Simulation summary

compound & space group & method & result \\
\hline
ZrTaSi & Imma & PBEsol & wavenumber of the lowest-lying optical phonon at the Brillouin zone centre (negative if imaginary) 76.91 1/cm \\
FrRbKH$_{3}$ & C2/m & PBEsol & speed of sound (shear waves, polycrystal) 1.560 km/s; Debye characteristic temperature from elastic data 171.7 K; directionally averaged hole effective mass (harmonic mean) 0.724 m0 \\